Simulation summary

According to DFT (LDA), LiPtIn2 (Fm-3m, #225) (remark: without LO-TO splitting) has a highest zone-center phonon of 305 cm⁻¹.

According to DFT-PBEsol, CdMgS2 (P3m1, #156) has a formation energy of -1.02 eV per atom.